Calculated properties

With r²SCAN, we obtain for tetragonal LaBi₂O₄I [P4/mmm, no. 123] a Fröhlich polaron coupling constant αe of conduction-band electrons of 1.36, an Eb of the large electron polaron of 53.3 meV, a Fröhlich coupling constant for holes of 3.29, a large hole polaron binding energy of 130.3 meV, an average LO phonon energy of 39 meV and a clamped-ion dielectric constant ε∞ for polaron modeling of 6.07. Calculations on tetragonal PtO [P4₂/mmc, no. 131] (compare: mixture) with PBEsol against the same mixture yield an E(compound) − E(competing-phase mixture) in PBEsol of 174 meV/atom. Calculations on monoclinic Na₂Pb₂O₃ [C2, no. 5] with r²SCAN yield an atomic volume of 18.2 Å³ per atom. With r2SCAN+rVV10, from the optical spectrum, we obtain for CaRh2Si2 [I4/mmm] an ωp,intra of 4.63 eV. With HSE06, we obtain for matlockite-type CaIF a calculated minimum direct band gap of 5.37 eV. Calculations on orthorhombic TiP₂S₆ [Fdd2, no. 43] with r2SCAN+rVV10 yield a mass per unit volume of 2.25 g/cc, an energy above the convex hull of competing phases of -36 meV/atom and a cohesive energy Ec of 4.07 eV atom⁻¹. With r2SCAN+rVV10, we obtain for rhombohedral NaIBr₂ [R3̄m, no. 166] an atomic volume of 35.4 Å³ per atom. With r²SCAN, we obtain for monoclinic BaP₄S [P2₁/m, no. 11] a mass per unit volume of 3.26 g/cc, an energy above the convex hull of competing phases of 168 meV/atom, a cohesive energy Ec of 3.73 eV atom⁻¹ and a density of states at the Fermi level of 0.02 per eV per atom. Calculations on MgMn2Sb2 [P-3m1] with r²SCAN yield a m*_DOS,e of 1.25 m₀, a lightest principal electron mass of 0.57 m₀, a m*e along the heaviest axis of 0.68 m₀, an interband spacing to the next-higher band at the electron band edge of 0.61 eV, a DOS effective mass md* for holes of 2.58 m₀ and a hole effective mass in the lightest direction of 0.39 m₀. Calculations on gittinsite (CaZrSi₂O₇) with r²SCAN yield a calculated band-gap energy of 5.36 eV. Experiment gives SrO (Fm-3m) a refractive index of 1.871 (at 589 nm). Calculations on rock-salt SrO [Fm-3m] with r2SCAN, of the electrons alone, at long wavelengths yield a refr. index of 1.875 and a birefringence Δn of 0.000. Calculations on orthorhombic Li₂ZnZrO₄ [Imm2, no. 44] with r²SCAN yield a heat of formation of -2.58 eV atom⁻¹.